Calculated properties

According to MACE-MPA-0 (machine-learned potential), CsRbCaClI3 (Imm2) (remark: doubtful: the cell and its end members may not have kept one structure) has a mixing energy relative to Cs2CaClI3 and Rb2CaClI3 in the Immm structure of 1.032 meV per atom.